r²SCAN+rVV10 predicts that a neutral In atom on Al's site in H-covered AlN(0001)-2×2 with N adatoms (1.00 nm² surface cell) has a change in the cell's outward dipole (with In in the top atomic layer (a covered site), from the slab with In in the fifth atomic layer) of 0.01 e Å, a change in the cell's outward dipole (with In in the top atomic layer (a site that bears an adatom), from the slab with In in the fifth atomic layer) of 0.02 e Å and a change in the cell's outward dipole (with In in the third atomic layer, from the slab with In in the fifth atomic layer) of 0.04 e Å.
HSE06 (partly with r²SCAN force constants) + T-matrix and Boltzmann transport predicts that the O vacancy in rock-salt MgO (uncharged defects, concentration 1×10^20 cm^-3) (remark: the same calculation in r2SCAN missed its lab check; the change in the bonds probably reaches beyond the atoms calculated; a lower structure may have been missed; this charge state may not be the stable one) has a κ_ph at T = 200 K of 81.0 W m-1 K-1, a κ_ph at T = 400 K of 37.1 W m-1 K-1 and a κ_ph at T = 600 K of 23.3 W m-1 K-1.